{"formula": "amorphous InGaZnO4 of low density (5.53 g/cm³)", "case": "Ga atom (bonded to 4 O; 3.21 Å from the defect) at interstitial H (charge +1; as a hydroxyl; nearest metals Zn at 2.5 Å, In at 2.6 Å, Zn at 2.6 Å, Ga at 2.7 Å and Zn at 2.9 Å)", "xc": "DFT-r2SCAN", "remark": "not checked against measurements; a learned potential made the glass; the structure isn't a minimum in HSE06; includes a lasting rearrangement of the glass; without the cell's charged background, about 0.2 eV higher per unit of positive charge; with the core hole its sign may differ", "initial-state contribution to the Ga 1s binding energy shift from the average over Ga atoms in the defect-free film [eV]": -0.15, "initial-state Ga 1s core-level binding energy shift relative to the same atom in the defect-free structure [eV]": 0.30}
{"formula": "amorphous-phase Ga2O3", "case": "Ga atom (neighbours O at 1.79, 1.85, 1.94 and 2.07 Å; nearest metal Ga at 3.01 Å; 2.43 Å from the defect) at an O vacancy (charge +2; the missing O was bonded to 3 Ga; nearest metals Ga at 2.4 Å, Ga at 2.5 Å, Ga at 2.6 Å, Ga at 3.5 Å and Ga at 3.5 Å)", "xc": "DFT-r2SCAN", "remark": "not checked against measurements; a learned potential made the glass; includes a lasting rearrangement of the glass; without the cell's charged background, about 0.2 eV higher per unit of positive charge; with the core hole its sign may differ", "initial-state contribution to the Ga 1s binding energy shift from the average over Ga atoms in the defect-free film [eV]": 1.18, "initial-state Ga 1s core-level binding energy shift relative to the same atom in the defect-free structure [eV]": 0.79}
{"formula": "amorphous In-Ga-Zn oxide (In:Ga:Zn = 1:3:2)", "case": "Ga atom (bonded to 4 O; 3.37 Å from the defect) at an O vacancy holding two H (charge +2; as one H on metal and a hydroxyl; the missing O was bonded to 2 Ga and 1 Zn; nearest metals Ga at 1.9 Å, Ga at 2.0 Å, Zn at 2.9 Å, Ga at 3.3 Å and Ga at 3.3 Å)", "xc": "DFT-r2SCAN", "remark": "not checked against measurements; a learned potential made the glass; without the cell's charged background, about 0.2 eV higher per unit of positive charge; with the core hole its sign may differ", "initial-state contribution to the Ga 1s binding energy shift from the average over Ga atoms in the defect-free film [eV]": 0.38, "initial-state Ga 1s core-level binding energy shift relative to the same atom in the defect-free structure [eV]": 0.11}
{"formula": "a-InGaO (In:Ga = 1:1)", "case": "Ga atom (bonded to 4 O; 3.90 Å from the defect) at an O vacancy holding two H (charge 0; as two H on metals; the missing O was bonded to 2 In and 1 Ga; nearest metals Ga at 1.9 Å, In at 2.1 Å, In at 2.2 Å, Ga at 3.6 Å and In at 3.7 Å)", "xc": "DFT-r2SCAN", "remark": "not checked against measurements; a learned potential made the glass; with the core hole its sign may differ", "initial-state contribution to the Ga 1s binding energy shift from the average over Ga atoms in the defect-free film [eV]": 0.29, "initial-state Ga 1s core-level binding energy shift relative to the same atom in the defect-free structure [eV]": -0.01}
{"formula": "amorphous 1:1:2 indium-gallium-zinc oxide", "case": "Ga atom (bonded to 4 O; 2.46 Å from the defect) at an O vacancy (charge +2; the missing O was bonded to 2 In and 1 Ga; nearest metals In at 2.2 Å, Ga at 2.5 Å, In at 2.5 Å, Zn at 3.4 Å and In at 3.9 Å)", "xc": "DFT-r2SCAN", "remark": "not checked against measurements; a learned potential made the glass; includes a lasting rearrangement of the glass; without the cell's charged background, about 0.2 eV higher per unit of positive charge; with the core hole its sign may differ", "initial-state contribution to the Ga 1s binding energy shift from the average over Ga atoms in the defect-free film [eV]": 0.30, "initial-state Ga 1s core-level binding energy shift relative to the same atom in the defect-free structure [eV]": 0.13}
{"formula": "amorphous 1:4:1 indium-gallium-zinc oxide", "case": "Ga atom (bonded to 4 O; 3.26 Å from the defect) at an O vacancy holding one H (charge +1; as H on metal; the missing O was bonded to 3 Ga; nearest metals Ga at 1.8 Å, Ga at 2.0 Å, Ga at 2.1 Å, Ga at 2.8 Å and Ga at 3.4 Å)", "xc": "DFT-r2SCAN", "remark": "not checked against measurements; a learned potential made the glass; without the cell's charged background, about 0.2 eV higher per unit of positive charge; with the core hole its sign may differ", "initial-state contribution to the Ga 1s binding energy shift from the average over Ga atoms in the defect-free film [eV]": 0.12, "initial-state Ga 1s core-level binding energy shift relative to the same atom in the defect-free structure [eV]": -0.26}
{"formula": "amorphous 2:1:1 indium-gallium-zinc oxide", "case": "Ga atom (neighbours O at 1.77, 1.86, 1.87 and 1.88 Å; nearest metal In at 2.76 Å; 2.41 Å from the defect) at an O vacancy (charge +2; the missing O was bonded to 2 In and 1 Ga; nearest metals In at 2.3 Å, Ga at 2.4 Å, In at 2.4 Å, In at 2.7 Å and Ga at 3.5 Å)", "xc": "DFT-r2SCAN", "remark": "not checked against measurements; a learned potential made the glass; includes a lasting rearrangement of the glass; without the cell's charged background, about 0.2 eV higher per unit of positive charge; with the core hole its sign may differ", "initial-state contribution to the Ga 1s binding energy shift from the average over Ga atoms in the defect-free film [eV]": -0.09, "initial-state Ga 1s core-level binding energy shift relative to the same atom in the defect-free structure [eV]": 0.21}
{"formula": "a-GaZnO (Ga:Zn = 1:5)", "case": "Ga atom (bonded to 4 O; 3.11 Å from the defect) at an O vacancy (charge +2; the missing O was bonded to 4 Zn; nearest metals Zn at 1.9 Å, Zn at 2.4 Å, Zn at 2.7 Å, Zn at 2.8 Å and Ga at 3.1 Å)", "xc": "DFT-r2SCAN", "remark": "not checked against measurements; a learned potential made the glass; includes a lasting rearrangement of the glass; without the cell's charged background, about 0.2 eV higher per unit of positive charge; with the core hole its sign may differ", "initial-state contribution to the Ga 1s binding energy shift from the average over Ga atoms in the defect-free film [eV]": -0.21, "initial-state Ga 1s core-level binding energy shift relative to the same atom in the defect-free structure [eV]": 0.10}
{"formula": "amorphous In-Ga-Zn oxide (In:Ga:Zn = 1:2:1)", "case": "Ga atom (bonded to 4 O; 3.89 Å from the defect) at an O vacancy holding one H (charge +1; as H on metal; the missing O was bonded to 1 In, 2 Ga and 1 Zn; nearest metals Ga at 1.8 Å, Ga at 2.1 Å, In at 2.2 Å, Zn at 2.4 Å and Zn at 3.6 Å)", "xc": "DFT-r2SCAN", "remark": "not checked against measurements; a learned potential made the glass; without the cell's charged background, about 0.2 eV higher per unit of positive charge; with the core hole its sign may differ", "initial-state contribution to the Ga 1s binding energy shift from the average over Ga atoms in the defect-free film [eV]": 0.00, "initial-state Ga 1s core-level binding energy shift relative to the same atom in the defect-free structure [eV]": 0.16}
{"formula": "a-GaZnO (Ga:Zn = 2:1)", "case": "Ga atom (bonded to 4 O; to 5 O without the defect; 3.24 Å from the defect) at interstitial H (charge -1; as H on metal; nearest metals Ga at 1.6 Å, Ga at 2.1 Å, Ga at 2.9 Å, Zn at 3.1 Å and Zn at 3.2 Å)", "xc": "DFT-r2SCAN", "remark": "not checked against measurements; a learned potential made the glass; usually not the lowest form at this charge; includes a lasting rearrangement of the glass; without the cell's charged background, about 0.2 eV higher per unit of positive charge; with the core hole its sign may differ", "initial-state contribution to the Ga 1s binding energy shift from the average over Ga atoms in the defect-free film [eV]": 0.12, "initial-state Ga 1s core-level binding energy shift relative to the same atom in the defect-free structure [eV]": 0.01}
{"formula": "a-InGaO (In:Ga = 3:1)", "case": "Ga atom (neighbours O at 1.80, 1.86 and 1.87 Å; H at 1.62 Å; nearest metal In at 3.01 Å; 1.62 Å from the defect) at an O vacancy holding one H (charge +1; as H on metal; the missing O was bonded to 1 In and 2 Ga; nearest metals Ga at 1.7 Å, In at 2.2 Å, Ga at 2.4 Å, Ga at 2.7 Å and Ga at 3.5 Å)", "xc": "DFT-r2SCAN", "remark": "not checked against measurements; a learned potential made the glass; without the cell's charged background, about 0.2 eV higher per unit of positive charge; with the core hole its sign may differ", "initial-state contribution to the Ga 1s binding energy shift from the average over Ga atoms in the defect-free film [eV]": 0.23, "initial-state Ga 1s core-level binding energy shift relative to the same atom in the defect-free structure [eV]": 0.60}
{"formula": "amorphous 3:1:1 indium-gallium-zinc oxide", "case": "Ga atom (bonded to 4 O and 1 H; to 4 O without the defect; 1.83 Å from the defect) at an O vacancy holding two H (charge 0; as two H on metals; the missing O was bonded to 1 In and 3 Zn; nearest metals Zn at 1.9 Å, Zn at 2.1 Å, In at 2.1 Å, Zn at 2.8 Å and Zn at 3.3 Å)", "xc": "DFT-r2SCAN", "remark": "not checked against measurements; a learned potential made the glass; with the core hole its sign may differ", "initial-state contribution to the Ga 1s binding energy shift from the average over Ga atoms in the defect-free film [eV]": 0.01, "initial-state Ga 1s core-level binding energy shift relative to the same atom in the defect-free structure [eV]": -0.12}
{"formula": "amorphous 3:1:2 indium-gallium-zinc oxide", "case": "Ga atom (neighbours O at 1.84, 1.85 and 1.87 Å; H at 1.59 Å; nearest metal Ga at 3.08 Å; 1.59 Å from the defect) at an O vacancy holding two H (charge 0; as two H on metals; the missing O was bonded to 2 In and 1 Ga; nearest metals Ga at 1.8 Å, In at 2.1 Å, In at 2.4 Å, Ga at 3.4 Å and Zn at 3.5 Å)", "xc": "DFT-r2SCAN", "remark": "not checked against measurements; a learned potential made the glass; with the core hole its sign may differ", "initial-state contribution to the Ga 1s binding energy shift from the average over Ga atoms in the defect-free film [eV]": 0.55, "initial-state Ga 1s core-level binding energy shift relative to the same atom in the defect-free structure [eV]": 0.47}
{"formula": "a-GaZnO (Ga:Zn = 1:2)", "case": "Ga atom (bonded to 5 O; 3.84 Å from the defect) at interstitial H (charge +1; as a hydroxyl; nearest metals Ga at 2.4 Å, Zn at 2.5 Å, Zn at 2.5 Å, Zn at 2.6 Å and Zn at 2.8 Å)", "xc": "DFT-r2SCAN", "remark": "not checked against measurements; a learned potential made the glass; includes a lasting rearrangement of the glass; without the cell's charged background, about 0.2 eV higher per unit of positive charge; with the core hole its sign may differ", "initial-state contribution to the Ga 1s binding energy shift from the average over Ga atoms in the defect-free film [eV]": 0.06, "initial-state Ga 1s core-level binding energy shift relative to the same atom in the defect-free structure [eV]": -0.08}
{"formula": "amorphous In-Ga-Zn oxide (In:Ga:Zn = 1:1:4)", "case": "Ga atom (neighbours O at 1.81, 1.81 and 1.84 Å; H at 1.73 Å; nearest metal Zn at 2.72 Å; 1.73 Å from the defect) at an O vacancy holding two H (charge 0; as two H on metals; the missing O was bonded to 1 Ga and 2 Zn; nearest metals Zn at 1.8 Å, Zn at 1.9 Å, Ga at 2.4 Å, Zn at 3.3 Å and Ga at 3.3 Å)", "xc": "DFT-r2SCAN", "remark": "not checked against measurements; a learned potential made the glass; with the core hole its sign may differ", "initial-state contribution to the Ga 1s binding energy shift from the average over Ga atoms in the defect-free film [eV]": 0.69, "initial-state Ga 1s core-level binding energy shift relative to the same atom in the defect-free structure [eV]": 0.61}
{"formula": "amorphous 5:1:6 indium-gallium-zinc oxide", "case": "Ga atom (with a share of the trapped electrons; neighbours O at 1.81 and 1.87 Å; nearest metal In at 2.80 Å; 2.3 Å from the defect) at an O vacancy holding one H (charge -1; as H on metal; the missing O was bonded to 1 In, 1 Ga and 2 Zn; nearest metals Zn at 2.0 Å, In at 2.1 Å, Zn at 2.3 Å, Ga at 2.4 Å and Zn at 2.9 Å)", "xc": "DFT-r2SCAN", "remark": "not checked against measurements; a learned potential made the glass; it may ionize in a larger cell; metals trap two of the electrons, and in HSE06 such forms are almost never as stable as charge +1; without the cell's charged background, about 0.2 eV higher per unit of positive charge; with the core hole its sign may differ", "initial-state contribution to the Ga 1s binding energy shift from the average over Ga atoms in the defect-free film [eV]": 0.48, "initial-state Ga 1s core-level binding energy shift relative to the same atom in the defect-free structure [eV]": 0.68}
{"formula": "amorphous In-Ga-Zn oxide (In:Ga:Zn = 4:2:3)", "case": "Ga atom (bonded to 5 O; 3.78 Å from the defect) at an O vacancy holding one H (charge +1; as H on metal; the missing O was bonded to 3 In and 1 Zn; nearest metals In at 2.1 Å, In at 2.3 Å, Zn at 2.3 Å, In at 2.4 Å and Zn at 3.2 Å)", "xc": "DFT-r2SCAN", "remark": "not checked against measurements; a learned potential made the glass; without the cell's charged background, about 0.2 eV higher per unit of positive charge; with the core hole its sign may differ", "initial-state contribution to the Ga 1s binding energy shift from the average over Ga atoms in the defect-free film [eV]": -0.10, "initial-state Ga 1s core-level binding energy shift relative to the same atom in the defect-free structure [eV]": 0.10}
{"formula": "a-InGaO (In:Ga = 2:1)", "case": "Ga atom (neighbours O at 1.87, 1.89, 1.95 and 1.98 Å; H at 1.93 Å; nearest metal In at 3.03 Å; 1.93 Å from the defect) at an O vacancy holding one H (charge -1; as H on metal; the missing O was bonded to 3 In and 1 Ga; nearest metals In at 1.7 Å, Ga at 2.2 Å, In at 2.2 Å, Ga at 2.5 Å and Ga at 3.5 Å)", "xc": "DFT-r2SCAN", "remark": "not checked against measurements; a learned potential made the glass; metals trap two of the electrons, and in HSE06 such forms are almost never as stable as charge +1; without the cell's charged background, about 0.2 eV higher per unit of positive charge; with the core hole its sign may differ", "initial-state contribution to the Ga 1s binding energy shift from the average over Ga atoms in the defect-free film [eV]": 0.49, "initial-state Ga 1s core-level binding energy shift relative to the same atom in the defect-free structure [eV]": 0.56}
{"formula": "amorphous In-Ga oxide (In:Ga = 1:2)", "case": "Ga atom (bonded to 4 O; 3.39 Å from the defect) at interstitial H (charge -1; as H on metal; nearest metals In at 1.8 Å, Ga at 2.1 Å, Ga at 3.1 Å, Ga at 3.4 Å and Ga at 3.7 Å)", "xc": "DFT-r2SCAN", "remark": "not checked against measurements; a learned potential made the glass; usually not the lowest form at this charge; without the cell's charged background, about 0.2 eV higher per unit of positive charge; with the core hole its sign may differ", "initial-state contribution to the Ga 1s binding energy shift from the average over Ga atoms in the defect-free film [eV]": -0.30, "initial-state Ga 1s core-level binding energy shift relative to the same atom in the defect-free structure [eV]": -0.36}
{"formula": "amorphous 10:1:1 indium-gallium-zinc oxide", "case": "Ga atom (neighbours O at 1.79, 1.85, 1.85 and 1.87 Å; nearest metal In at 3.07 Å), undefected host, quenched structure no. 2", "xc": "DFT-r2SCAN", "remark": "not checked against measurements; a learned potential made the glass", "initial-state contribution to the Ga 1s binding energy shift from the average over Ga atoms in the defect-free film [eV]": -0.12}